According to RPBE + dilute-defect thermodynamics, LaSi2 [I41/amd] (0.2 at.% excess Si) (remark: the same calculation in r2SCAN missed its lab check on diffusion in compounds; a lower path may exist) has an effective activation energy at 300 °C of diffusion by the La vacancy, formation plus migration (along c) of 3.02 eV, an effective activation energy at 300 °C of diffusion by the divacancy, formation plus migration (along c) of 2.78 eV, an effective activation energy at 300 °C of diffusion by the La interstitial, formation plus migration (along c) of 8.63 eV and an effective activation energy at 300 °C of diffusion by the Si interstitial, formation plus migration (along c) of 2.72 eV.